We ran GGA-PBEsol on BeZnSi2P4 (space group C2) and found that its volume is 17.6 Å³/atom.